r2SCAN gives GaAs (F-43m) (under a constant hydrostatic tension of 2 GPa, in shear on (111) along [11-2], other stresses relaxed, stress and strain counted from the hydrostatic state) an interatomic distance of the most elongated Ga-As neighbor pair at 0% applied shear strain of 2.480 angstrom, an interatomic distance of the most elongated Ga-As neighbor pair at 1.4% applied shear strain of 2.480 angstrom, an interatomic distance of the most elongated Ga-As neighbor pair at 3.5% applied shear strain of 2.481 angstrom, an interatomic distance of the most elongated Ga-As neighbor pair at 7% applied shear strain of 2.485 angstrom, an interatomic distance of the most elongated Ga-As neighbor pair at 10.5% applied shear strain of 2.492 angstrom and an interatomic distance of the most elongated Ga-As neighbor pair at 14% applied shear strain of 2.500 angstrom.